Simulation summary

Ba2RhNbO6 (space group Fm-3m, no. 225) by PBEsol (remark: without LO-TO splitting) -> highest zone-center phonon frequency 773 cm-1
CsRb5Au2Br4 (space group C2/m) by r2SCAN+D4 (remark: without LO-TO splitting) -> highest zone-center phonon frequency 93 cm-1
K2HfCl2I4 (space group C2/m), +2.4% uniaxial strain along [001] by PBEsol (remark: without LO-TO splitting) -> highest zone-center phonon frequency 293 cm-1
Bi3ScSe3Te3 (space group R3m) by r2SCAN+D3(BJ) (remark: without LO-TO splitting) -> highest zone-center phonon frequency 244 cm-1
SrSnS2 (space group P4/mmm, no. 123), in the CaSnS2 lattice by PET-OMAD-S (machine-learned potential) (remark: without LO-TO splitting) -> highest zone-center phonon frequency 272 cm-1
yttrium fluorosulfide (space group P6_3mc, no. 186) by PBEsol (remark: without LO-TO splitting) -> highest zone-center phonon frequency 333 cm-1
ZnIn3AsS4 (space group P1) by HSE06 (remark: without LO-TO splitting) -> highest zone-center phonon frequency 324 cm-1
VFe4AlSn2 (space group R-3m, no. 166) by PET-OMat-S (machine-learned potential) (remark: without LO-TO splitting) -> highest zone-center phonon frequency 288 cm-1